Calculated properties

V2TiMoO8 (Cmm2), N substituting for O (site 3 of 4), 1 in 16; DFT-r2SCAN; DOS near E<sub>F</sub> (about ±0.4 eV): 0.330 states/eV per atom; spin polarisation near the Fermi level: 90.04 %; total spin moment m<sub>s</sub> of the cell: 7 Bohr magnetons; maximum atom-resolved spin moment: 1.395 Bohr magnetons
Zr<sub>2</sub>TaSe<sub>6</sub>, two-dimensional structure; DFT (LDA); DOS near E<sub>F</sub> (about ±0.4 eV): 0.407 states/eV per atom
Co<sub>3</sub>Ga<sub>4</sub> (C2/m, No. 12); DFT-r2SCAN; DOS near E<sub>F</sub> (about ±0.4 eV): 0.693 states/eV per atom
D022 VPt<sub>3</sub>, Ir<sub>V</sub>, 12.5% Ir substitution; rev-vdW-DF2; DOS near E<sub>F</sub> (about ±0.4 eV): 0.957 states/eV per atom; spin polarisation near the Fermi level: 16.66 %; total spin moment m<sub>s</sub> of the cell: 3.756 Bohr magnetons; maximum atom-resolved spin moment: 0.873 Bohr magnetons
ZrIr<sub>2</sub>In (P4/mmm, No. 123); r2SCAN-L; DOS near E<sub>F</sub> (about ±0.4 eV): 0.386 states/eV per atom
ScPdCuSn (F-43m, No. 216), Si<sub>Sn</sub>, 1 out of 8; DFT-HSE06; DOS near E<sub>F</sub> (about ±0.4 eV): 0.245 states/eV per atom
PtCuTe<sub>4</sub> (P2/m, No. 10), Co<sub>Cu</sub>, 1 out of 8; r2SCAN+rVV10; DOS near E<sub>F</sub> (about ±0.4 eV): 0.480 states/eV per atom
Ca<sub>2</sub>AuGa (P4/mmm, No. 123), neutral V<sub>Ga</sub>, cell size N<sub>atoms</sub> = 32; HSE12s; DOS near E<sub>F</sub> (about ±0.4 eV): 0.497 states/eV per atom
Nb<sub>6</sub>PtAg (Pm-3, No. 200), Au<sub>Ag</sub>, 1 out of 4; HSE12; DOS near E<sub>F</sub> (about ±0.4 eV): 0.774 states/eV per atom
TiSnSe<sub>4</sub> (P-1, No. 2), In<sub>Sn</sub>, 1 out of 4; HISS; DOS near E<sub>F</sub> (about ±0.4 eV): 0.255 states/eV per atom
Pd<sub>6</sub>Cu<sub>2</sub>B (Fm-3m, No. 225), Ni<sub>Pd</sub>, 1 out of 24; DFT-PBEsol (remark: doubtful); DOS near E<sub>F</sub> (about ±0.4 eV): 0.693 states/eV per atom
CaPtAuAl<sub>2</sub> (P4/nmm, No. 129); r2SCAN+SOC; DOS near E<sub>F</sub> (about ±0.4 eV): 0.471 states/eV per atom